[r2SCAN molecular dynamics] bare TiN(100) + 22.4 O/nm², recoil ejection of Ti from the surface, single trajectory, Ti bonded to 5 O atoms of the slab and 2.15 Å lower than the highest atom, given 14.77 eV of kinetic energy along the outward normal, 0.71 nm² supercell, T = 0 K: attractive force drawing Ti back to the surface after 7.18 fs = 5.00 eV/Å, attractive force drawing Ti back to the surface after 15.03 fs = 2.64 eV/Å, attractive force drawing Ti back to the surface after 22 fs = 3.79 eV/Å, attractive force drawing Ti back to the surface after 31.2 fs = 4.34 eV/Å, attractive force drawing Ti back to the surface after 41.99 fs = 4.45 eV/Å, attractive force drawing Ti back to the surface after 53.05 fs = 2.64 eV/Å